With r²SCAN, we obtain for AlGaNi$_{4}$La$_{2}$ (P-3m1, trigonal) an elastic stiffness C11 of 167 GPa, an elastic stiffness C12 of 70.4 GPa, an elastic stiffness C13 of 55.5 GPa, an elastic stiffness C33 of 121 GPa, an elastic stiffness C44 of 21.8 GPa and an elastic stiffness C14 of 1.1 GPa.